Simulation summary

Li4SeO5 (I4/m) by HSE06 => calculated least direct gap 4.18 eV
tetragonal ordered Hf₀.₅Zr₀.₅O₂ (P4̄m2, tetragonal) by HSE06 => calculated least direct gap 6.06 eV, calculated band gap with spin-orbit coupling 5.97 eV, density 8.32 g/cm³, energy above competing phases 42 meV/atom
rhombohedral NaBiAlOsO₆ (R3, rhombohedral) by HSE06 => calculated least direct gap 2.38 eV, density 8.20 g/cm³, energy above competing phases 67 meV/atom
rhombohedral KFe₃O₅ (R3, rhombohedral) by r²SCAN+U => calculated least direct gap 2.76 eV